Sc3SbSe2Te4 [R3m, #160] / GW (G0W0 from HSE06) / computed Eg 1.06 eV
ZrIrP [P-62m, #189] / HSE / computed Eg 0.00 eV